Formula  Case  Method  Remark  Initial-state ΔBE(Ga 1s) vs. the Ga mean in the defect-free film [eV]  Change in the atom's initial-state Ga 1s binding energy on introducing the defect [eV]
a-InGaZnO₄ (cooling rate 3 K/ps)  Ga atom (bonded to 4 O; 3.52 Å from the defect) at interstitial H (charge -1; as H on metal; nearest metals Ga at 1.6 Å, In at 2.1 Å, Zn at 2.6 Å, Zn at 3.2 Å and Zn at 3.3 Å)  DFT-r2SCAN  not checked against measurements; a learned potential made the glass; usually not the lowest form at this charge; includes a lasting rearrangement of the glass; without the cell's charged background, about 0.2 eV higher per unit of positive charge; with the core hole its sign may differ  -0.52  -0.08